DFT results

* IrCo2NiAl4 (space group No. 47): r²SCAN mean density of states in a window of roughly ±0.2 eV centred on EF 0.276 states/eV per atom, spin polarization P close to the Fermi level 26.32 %, maximum local spin moment 0.830 μ_B
* Al4P3Sb (space group R3m), +1% uniaxial strain along [0001]: rev-vdW-DF2 (remark: doubtful: the gap is so narrow that the bands may be crossed or inverted) computed energy band gap 0.1 eV
* VNbAl6 (space group No. 12), at 8 GPa: LAK (remark: doubtful) mean density of states in a window of roughly ±0.2 eV centred on EF 0.117 states/eV per atom
* face-centered cubic rhodium: rSCAN mean density of states in a window of roughly ±0.2 eV centred on EF 1.254 states/eV per atom, average electron speed at the Fermi level 6.331 10⁵ m/s, Voigt–Reuss–Hill shear modulus 162.8 GPa, Hill-averaged Young's modulus 409.8 GPa, stiffness matrix element C11 446.9 GPa, stiffness matrix element C12 200.9 GPa [experimental value: shear modulus 153 GPa, Young's modulus 380 GPa (fcc, 298 K, annealed), C11 413 GPa (single crystal), C12 194 GPa (single crystal)]
* ordered Sn0.2Si0.8C (space group No. 160), -0.8% uniaxial strain along [0001]: PBE orientationally averaged effective hole mass (harmonic average) 0.620 m_0, E_strain 1.123 meV atom⁻¹, applied uniaxial stress (σ > 0 for tension) -3.789 GPa
* Ga4Al2Sb2PN3 (space group No. 6), +2.4% uniaxial strain along [001]: r²SCAN computed energy band gap 0.0 eV
* open-framework silicon (Si24) (space group No. 63): PBE Voigt–Reuss–Hill shear modulus 47.63 GPa, Hill-averaged Young's modulus 118.6 GPa, ν_VRH 0.245, hardness (Vickers, empirical estimate) 7.192 GPa, longitudinal wave velocity of the polycrystalline aggregate 8.154 km s⁻¹ [experimental value: Si (Fd-3m): shear modulus 63.7 GPa (300 K, sqrt(C44(C11-C12)/2) from single-crystal constants), Young's modulus 179 GPa (single crystal, 298 K, whisker), microindentation hardness 11.28 GPa, longitudinal speed of sound 9 km/s (anisotropic); Si (diamond cubic, Fd-3m): Poisson's ratio 0.28 (300 K, (100) orientation)]
* SnGeSb4Te8, sheet: PBEsol electron affinity χ 4.2 eV